{"compound": "PbMg2O4", "space_group": "Imma", "method": "r²SCAN", "E_form [eV per atom]": -2.09}
{"compound": "RbTlFeCrVO5(PO4)", "space_group": "C2/m", "method": "r²SCAN+U", "bulk modulus B0 [GPa]": 41}
{"compound": "PtWO4", "space_group": "Cmmm", "method": "HSE06", "calculated E_gap [eV]": 0.61}
{"compound": "YNiNbO5", "space_group": "Pbam", "method": "r²SCAN+U", "density ρ [g/cm3]": 5.50, "E_compound − E_competing phases [meV per atom]": 117}